DFT (r2SCAN) run on Lu2Cl3I3 (P-6) (remark: doubtful) finished: hole conductivity effective mass (directional harmonic mean) = 0.475 m_0
SevenNet-0 (machine-learned potential) run on LiNi2Sb (Fm-3m) finished: minimum optical phonon frequency ω_min at the Γ point (imaginary modes negative) = 131.3 cm^-1